First-principles data

According to rev-vdW-DF2, adsorbed H atom on the Si-terminated (10-12) surface of NbSi2 carrying 11.7 preadsorbed Si per nm² (slab cell with a surface area of 1.53 nm²) (remark: the layer has a lower arrangement that the search missed) has a nearest surface Si distance from adsorbate H of 1.50 angstrom.